Computed values

[DFT (PBE)] Hf3TiO8 (I-42m, no. 121), neutral hafnium vacancy (VHf) (8-fold site), 24-atom supercell, referenced to the pure elements (remark: doubtful: it includes the strain energy of another functional's geometry): formation energy E_f = 16.8 eV
[DFT (PBE)] AgBiS2 (R-3m), neutral Ag-on-Bi antisite, 28-atom cell, from the pure elements: formation energy E_f = 1.4 eV
[vdW-DF-cx] ScBiFe2O6 (R3, no. 146) (remark: not the ground state; doubtful: the average over energy may be far from the value at the Fermi level itself, and can even change the other way): D(E) averaged from about 0.4 eV below to about 0.4 eV above EF = 0.316 states/eV per atom, spin polarisation in the vicinity of the Fermi level = -11.86 %
[DFT (PBE)] Al4BAs5 (R3m), neutral Al vacancy (site 3 of 4), 40-atom cell, from the pure elements (remark: doubtful): formation energy E_f = 3.1 eV